Calculated properties

We ran DFT (LDA) on V4PdZn [P4/mmm] (on the lattice of V4NiZn) and found that its N(E) within ~0.2 eV of E_F is 0.980 states/eV per atom.
We ran DFT-r2SCAN on HfZr2Pt3Ga3 [No. 38] and found that its N(E) within ~0.2 eV of E_F is 0.222 states/eV per atom.
We ran GAM on RhPdCu6 [P4/mmm] (on the lattice of RhNiCu6) (remark: doubtful) and found that its N(E) within ~0.2 eV of E_F is 0.616 states/eV per atom.
We ran LAK on InGa2NAs2 [No. 44] and found that its N(E) within ~0.2 eV of E_F is 0.037 states/eV per atom.
When TaVMoRu [No. 99] (+1.5% biaxial strain parallel to (100)) is calculated with DFT (LDA), the N(E) within ~0.2 eV of E_F is 0.509 states/eV per atom, the avg. Fermi velocity v_F is 3.630 10⁵ m/s, the E_strain is 10.26 meV/atom and the mean in-plane stress σ_∥ (positive = tensile) is 7.516 GPa.
We ran HSE06+D3(BJ) on TiMoS4 [No. 160] (at the lattice parameters of ZrMoS4) and found that its N(E) within ~0.2 eV of E_F is 0.214 states/eV per atom.
We ran PBEsol+SOC on PuCl3 [P63/m] (remark: doubtful) and found that its N(E) within ~0.2 eV of E_F is 1.963 states/eV per atom.
We ran SCAN on MgPt [P4/mmm] and found that its N(E) within ~0.2 eV of E_F is 0.226 states/eV per atom.
When GaAlNAs [R3m] is calculated with AM05, the N(E) within ~0.2 eV of E_F is 0.159 states/eV per atom and the avg. Fermi velocity v_F is 5.165 10⁵ m/s.
We ran DFT-r2SCAN on C11b Ti2Pd (biaxially strained by -4.5% in the (100) plane, cell otherwise fixed) and found that its N(E) within ~0.2 eV of E_F is 0.572 states/eV per atom, its avg. Fermi velocity v_F is 4.454 10⁵ m/s, its E_strain is 76.22 meV/atom and its mean in-plane stress σ_∥ (positive = tensile) is -18.85 GPa.
We ran DFT (LDA) on Ir2AlSi [No. 225] and found that its N(E) within ~0.2 eV of E_F is 1.038 states/eV per atom and its avg. Fermi velocity v_F is 2.726 10⁵ m/s.
We ran WC on CoSn2 [No. 225] (+0.5% biaxial strain parallel to (001)) and found that its N(E) within ~0.2 eV of E_F is 0.579 states/eV per atom, its avg. Fermi velocity v_F is 5.623 10⁵ m/s, its E_strain is 0.590 meV/atom and its mean in-plane stress σ_∥ (positive = tensile) is 0.954 GPa.